Formula, System, Theory, Remark, ⁷¹Ga C_Q [MHz], Quadrupole asymmetry parameter η
a-InGaZnO4 at a low density of 4.75 g/cm³, "Ga atom (bonded to 4 O at 1.81 to 1.94 Å) (the higher in coupling of 2 such), melt-quench model no. 1, without defects", r²SCAN, such values missed their lab check; a learned potential made the glass, 24.8, 0.57